1. a-SiC:H with 42 at.% H (modeled as Si40C44H60), reaction Si-H + H2 → Si-H + H2 of one molecule with one Si-H bond, at one 1.49 Å bond picked for a low transition state, with the attacked Si bonded to 1 H and 3 C, and the leaving H to 1 Si, in the product: r2SCAN+rVV10 (remark: the glass is a bond-switching model) attacked-Si Bader charge 2.71 e, net Bader charge on the reacting molecule's attacking H -0.67 e
2. a-SiCN:H with 39 at.% H (modeled as Si36N22C28H54), reaction Si-CH3 + H2S → Si-SH + CH4 of one molecule with one Si-CH3 bond, at one 1.85 Å bond picked as typical, with the attacked Si bonded to 1 H, 2 N and 1 C, and the leaving C to 3 H and 1 Si at angles of 110°, 111° and 111° to the bond, at the transition state: r2SCAN+rVV10 (remark: the glass is a bond-switching model) attacked-Si Bader charge 2.88 e, net Bader charge on the departing C -0.45 e, Bader charge of the sulfur from the molecule -0.51 e, QTAIM charge of the transferred H atom 0.00 e
3. porous organosilicate glass (SiCOH) with two methyl groups to three Si (modelled as Si27C18O45H54), reaction Si-O + H2 → Si-H + H-O of one molecule with one Si-O bond, at one 1.62 Å bond picked as typical, with the attacked Si bonded to 3 O and 1 C, and the leaving O to 2 Si at an angle of 139° to the bond, before the molecule comes: r2SCAN+rVV10 (remark: the glass is a bond-switching model) attacked-Si Bader charge 3.16 e, net Bader charge on the departing O -1.64 e
4. amorphous phase of SiO2, reaction Si-O + HCl → Si-Cl + H-O of one molecule with one Si-O bond, at one 1.61 Å bond picked as typical, with the attacked Si bonded to 4 O, and the leaving O to 2 Si at an angle of 158° to the bond, at the transition state: r2SCAN+rVV10 (remark: a learned potential made the glass) attacked-Si Bader charge 3.19 e, net Bader charge on the departing O -1.50 e, Bader charge of the chlorine from the molecule -0.73 e, QTAIM charge of the transferred H atom 0.66 e
5. a-SiN:H with 20 at.% H (Si44N62H26 model), reaction Si-N + NH3 → Si-NH2 + H-N of one molecule with one Si-N bond, at one 1.79 Å bond picked for a low transition state and for a low product, with the attacked Si bonded to 1 H and 3 N, and the leaving N to 1 H and 2 Si at angles of 109° and 136° to the bond, in the product: r2SCAN+rVV10 (remark: the glass is a bond-switching model) attacked-Si Bader charge 3.02 e, net Bader charge on the departing N -1.60 e, Bader charge of the nitrogen from the molecule -1.66 e, QTAIM charge of the transferred H atom 0.42 e
6. amorphous SiOCN containing 11 atomic percent hydrogen (modeled as Si40O40N18C10H14), reaction Si-O + HF → Si-F + H-O of one molecule with one Si-O bond, at one 1.64 Å bond picked for a low product, with the attacked Si bonded to 3 O and 1 C, and the leaving O to 2 Si at an angle of 144° to the bond, with the molecule beside it, before it reacts: r2SCAN+rVV10 (remark: the glass is a bond-switching model) attacked-Si Bader charge 3.06 e, net Bader charge on the departing O -1.60 e, Bader charge of the fluorine from the molecule -0.82 e, QTAIM charge of the transferred H atom 0.72 e
7. fluorosilicate glass (SiOF) with 7% F (modelled as Si36F8O68), reaction Si-F + H2 → Si-H + HF of one molecule with one Si-F bond, at one 1.58 Å bond picked for a low product, with the attacked Si bonded to 1 F and 3 O, and the leaving F to 1 Si, at the transition state: r2SCAN+rVV10 (remark: the glass is a bond-switching model) attacked-Si Bader charge 3.22 e, net Bader charge on the departing F -0.77 e, net Bader charge on the reacting molecule's attacking H -0.51 e, QTAIM charge of the transferred H atom 0.48 e
8. bridged organosilica glass (SiCOH) with 25% CH2 and 75% O bridges (simulated as Si32C16O48H32), reaction Si-C + NH3 → Si-NH2 + H-C of one molecule with one Si-C bond, at one 1.84 Å bond picked for a low product, with the attacked Si bonded to 3 O and 1 C, and the leaving C to 2 H and 2 Si at angles of 106°, 111° and 117° to the bond, in the product: r2SCAN+rVV10 (remark: the glass is a bond-switching model) attacked-Si Bader charge 3.22 e, net Bader charge on the departing C -0.81 e, Bader charge of the nitrogen from the molecule -1.61 e, QTAIM charge of the transferred H atom 0.06 e
9. hydrogenated amorphous silicon, with 10% H (modelled as H12Si108), reaction Si-H + H2O → Si-OH + H2 of one molecule with one Si-H bond, at one 1.5 Å bond picked for a low transition state, with the attacked Si bonded to H at 1.50, Si at 2.30, Si at 2.32 and Si at 2.32 Å, and the leaving H to 1 Si, before the molecule comes: r2SCAN+rVV10 (remark: a learned potential made the glass) attacked-Si Bader charge 0.93 e, net Bader charge on the departing H -0.64 e
10. amorphous Si2N2O, reaction Si-N + HF → Si-F + H-N of one molecule with one Si-N bond, at one 1.73 Å bond picked for a low transition state, with the attacked Si bonded to 3 O and 1 N, and the leaving N to 3 Si at angles of 116° and 123° to the bond, before the molecule comes: r2SCAN+rVV10 (remark: a learned potential made the glass) attacked-Si Bader charge 3.22 e, net Bader charge on the departing N -2.32 e
11. Si22C22O33H66 model of organosilicate glass (SiCOH) with a methyl-to-silicon ratio of 1, reaction Si-O + H2 → Si-H + H-O of one molecule with one Si-O bond, at one 1.64 Å bond picked as typical, with the attacked Si bonded to 2 O and 2 C, and the leaving O to 2 Si at an angle of 149° to the bond, with the molecule beside it, before it reacts: r2SCAN+rVV10 (remark: the glass is a bond-switching model) attacked-Si Bader charge 3.04 e, net Bader charge on the departing O -1.65 e, net Bader charge on the reacting molecule's attacking H 0.02 e, QTAIM charge of the transferred H atom -0.02 e
12. amorphous phase of Si4O5N2, reaction Si-N + H2O → Si-OH + H-N of one molecule with one Si-N bond, at one 1.75 Å bond picked for a low transition state, with the attacked Si bonded to 2 O and 2 N, and the leaving N to 3 Si at angles of 115° and 129° to the bond, with the molecule beside it, before it reacts: r2SCAN+rVV10 (remark: a learned potential made the glass) attacked-Si Bader charge 3.19 e, net Bader charge on the departing N -2.30 e, Bader charge of the oxygen from the molecule -1.32 e, QTAIM charge of the transferred H atom 0.65 e